SCAN+rVV10 gives Ba2HgO3 (R-3m) a hole mass (harmonic mean over directions) of 1.786 m_e. DFT-r2SCAN gives Rb2AsOF5 (I4mm) a volume of 17.4 Å³/atom.